DFT results

crystal	symmetry	system	functional	remark	result
Al1 Co1 Ru1 Ta1	P4mm	-	GGA-PBEsol	without LO-TO splitting	highest phonon wavenumber at q = 0 (without LO–TO splitting) 374 1/cm
ordered SnS1.25Se0.75	Cm	-1.5% strain applied along the [010] axis	PBE+D3(BJ)	doubtful	hole effective mass (harmonic mean over directions) 0.463 mₑ